Formula & Space group & Case & Functional & Elastic constant C33 [GPa] & Elastic constant C44 [GPa] & Poisson's ratio (Hill average) & Longitudinal speed of sound in a polycrystal [km/s] & Transverse speed of sound in a polycrystal [km/s] & Elastic Debye temperature [K] \\
\hline
Ba2GeTe3 & P-3m1 & - & r2SCAN & 59.37 & 30.97 & 0.272 & 3.487 & 1.952 & 192.3 \\
Zr-Au-In compound Zr4AuIn3 & P4/mmm & - & r2SCAN & 153.5 & 81.46 & 0.295 & 4.458 & 2.406 & 288.4 \\
Ta-Mo compound Ta8Mo & I4/mmm & - & r2SCAN & 314.4 & 66.80 & 0.348 & 4.346 & 2.100 & 269.5 \\
Mg-La-In compound Mg4LaIn3 & P4/mmm & - & HISS & 79.01 & 30.10 & 0.251 & 4.281 & 2.469 & 274.1 \\
Hf-Cd-Bi compound Hf6CdBi2 & P-62m & - & PBEsol & 137.9 & 60.91 & 0.321 & 3.652 & 1.877 & 222.9 \\
CsZn4Sb2As & P4/mmm & - & PBEsol & 35.81 & 17.37 & 0.312 & 2.882 & 1.508 & 170.5 \\
Ta-Cr compound TaCr7 & I4/mmm & under an applied pressure of 6 GPa & r2SCAN & 512.5 & 97.86 & 0.312 & 6.868 & 3.592 & 523.6 \\
lithium silver aluminum selenide LiAgAl2Se4 & I-4 & fixed LiAgGa2Se4 cell & r2SCAN & 60.80 & 27.48 & 0.316 & 4.171 & 2.162 & 249.4 \\
Ir-Ni compound Ir7Ni2 & P-31m & fixed Co7Ni2 cell & PBEsol & 1734 & 350.1 & 0.321 & 7.864 & 4.041 & 617.3 \\
strontium zinc germanide SrZn4Ge3 & P4/mmm & - & PBEsol & 100.2 & 28.13 & 0.344 & 3.963 & 1.933 & 242.7 \\
Ta-Ir-Ga compound TaIr3Ga2 & P4/mmm & under an applied pressure of 5 GPa & PBEsol & 409.4 & 135.3 & 0.315 & 5.075 & 2.637 & 364.0 \\
V4GaC2As & P-6m2 & - & HSE06 & 343.2 & 179.7 & 0.235 & 7.594 & 4.470 & 652.6 \\